At the DFT-HSE06 level, the (11-20) surface of SrLaPS in R3m (ending in SrLaPS over SrLaPS, from the bulk band edges) shows an electron affinity of 2.79 eV.